According to r2SCAN's bands fitted to HSE06's (with spin-orbit coupling), monoclinic NbCu₂CsTe₄ (space group C2) (temperature: 300, bands: hse06, carriers: electrons, doping: 19) has an energy gap Eg of the band structure used, at the HSE06+SOC level of 1.57 eV.

According to r2SCAN+rVV10, NbF4 (space group I4/mmm) has a ΔHf of -3.27 eV atom⁻¹.

At the r²SCAN level, tetragonal Hf₂BiLaO₇ (space group P4₃) shows a total magnetic moment per atom of 0.00 μB/atom.

At the r²SCAN level, orthorhombic SnPtS (space group Pca2₁) (temperature: 300) shows a lattice contribution to the c-axis thermal conductivity at 300 K from Boltzmann transport theory at the r2SCAN level of 15.07 W m-1 K-1.

According to HSE06 with spin-orbit coupling where it matters, averaged at 300 K, over all directions, monoclinic GeS₂ (space group C2/c) (carriers: holes) has an avg. mh* at the HSE06 level of 1.19 m_0.

At the r2SCAN+rVV10 level, trigonal BeSeO₄ (space group P3₁21) shows a ΔHf of -1.47 eV atom⁻¹. Experiment gives BeSeO4 (phase not stated) a formation enthalpy of -1.538 eV/atom (298.15 K).

According to r²SCAN, rhombohedral SbN (space group R3m) has a calculated density of 5.75 g/cm³ and a cohesion energy of 3.02 eV atom⁻¹.

At the PBEsol level, orthorhombic BeSm₂O₄ (space group Pna2₁) shows an average volume per atom of 11.5 A^3/atom.